First-principles data

formula, space group, case, functional, frequency at 50% cumulative lattice thermal conductivity [1/cm], frequency at 90% cumulative lattice thermal conductivity [1/cm]
α-lithium gallate, -, calculated at 300 K, r2SCAN meta-GGA, 124, 290
Hf2N2S, "Immm, #71", calculated at 300 K, r2SCAN meta-GGA, 61, 267
MnSc2CrO6, "P21/c, #14", calculated at 300 K, r²SCAN+U, 86, 281
orthorhombic lithium superoxide, -, calculated at 300 K, r2SCAN meta-GGA, 120, 273
sulvanite-type copper tantalum selenide, -, calculated at 300 K, r2SCAN meta-GGA, 29, 58
barium selenite, "P21/m, #11", calculated at 300 K, r2SCAN meta-GGA, 46, 174
germanium disulfide, "Ibam, #72", calculated at 300 K, r²SCAN+rVV10, 101, 229
BaYAgTe3, Cmcm, at 300 K, r²SCAN+rVV10, 30, 91
Zr3TiS8, "R-3m, #166", calculated at 300 K, r²SCAN+rVV10, 40, 125
copper zinc silicon sulfide, "Pc, #7", calculated at 600 K, r2SCAN meta-GGA, 42, 62
beryllium oxide, "P63/m, #176", calculated at 600 K, r2SCAN meta-GGA, 162, 449
NaBO2, R-3c, at 300 K, r2SCAN meta-GGA, 68, 197
ZnNi3O7, "R-3, #148", calculated at 600 K, r²SCAN+U, 83, 226
trivanadium heptoxide, "C2/c, #15", calculated at 600 K, r²SCAN+U, 63, 403
Er2Si2O7, C2/m, at 600 K, r2SCAN meta-GGA, 63, 335
praseodymium oxybromide, "P4/nmm, #129", calculated at 300 K, r²SCAN+rVV10, 74, 374
RbLuBeF6, "P21/m, #11", calculated at 300 K, r2SCAN meta-GGA, 46, 191
zinc silicate, "I-42m, #121", calculated at 600 K, r2SCAN meta-GGA, 58, 117
NiPd3S4, "P42/m, #84", calculated at 600 K, r2SCAN meta-GGA, 56, 114
Ca5Al2Sb6, "Pbam, #55", calculated at 600 K, r²SCAN+rVV10, 40, 92
VO2, I4/m, at 600 K, r²SCAN+U, 73, 244
HfTaO3N, "P21, #4", calculated at 300 K, r2SCAN meta-GGA, 72, 199
MnSnSe4, P2/m, at 300 K, r²SCAN+rVV10, 48, 97
matsubaraite (Sr4Ti5Si4O22), "C2/m, #12", calculated at 600 K, r2SCAN meta-GGA, 71, 390
chromium diselenide, "R3m, #160", calculated at 600 K, r²SCAN+rVV10, 68, 115
CaMg2CrN4, "Pmn21, #31", calculated at 600 K, r2SCAN meta-GGA, 76, 254
Sm2OS2, P21/c, at 300 K, r2SCAN meta-GGA, 44, 132
Sr3Al2P4, "Pnnm, #58", calculated at 300 K, r²SCAN+rVV10, 52, 185
maleevite (BaSi2B2O8), -, calculated at 300 K, r2SCAN meta-GGA, 59, 355
BiSiSe3, R-3, at 300 K, r²SCAN+rVV10, 24, 69
Co2Al5, "P63/mmc, #194", calculated at 600 K, r2SCAN meta-GGA, 93, 203
rutile nickel fluoride, -, calculated at 600 K, r²SCAN+U, 108, 227